First-principles data

HSE06 predicts that Li2BH4Br (Pna21, orthorhombic) has a computed band gap of 7.27 eV.